Calculations on the etch step (*Si)3Si• + PF5(g) → (*Si)3SiF + PF4(g) (the dangling bond taking F from PF5) on slab of Si(111) whose top-layer atoms are each capped with one H (cell area 1.15 nm²) with HSE06-D3(BJ)//r2SCAN+rVV10 (remark: not checked against measurements) yield an E_ads of the reactant (negative if bound) of -0.25 eV, an energy of the separated products relative to the separated reactants of -0.16 eV, an E(adsorbed products) − E(separated reactants) of -0.42 eV and a desorption energy E_des of the volatile product of 0.26 eV.
With r2SCAN+rVV10, we obtain for the etch step (*O)3Si(OH) + HF(g) → (*O)3SiF + H2O(g) (HF replacing OH) on α-cristobalite SiO₂(101) with 4.9 Q3 silanols per nm² (1.63 nm² supercell) (remark: not checked against measurements) a reactant adsorption energy before reaction (negative means binding) of -0.70 eV, a net reaction energy including product desorption, relative to the separated reactants of -0.24 eV, a ΔE (separated reactants → separated products, best site) of -0.34 eV, a reaction energy to the adsorbed products, referenced to the separated reactants, excluding desorption of -0.63 eV and a desorption energy of the volatile product of 0.38 eV.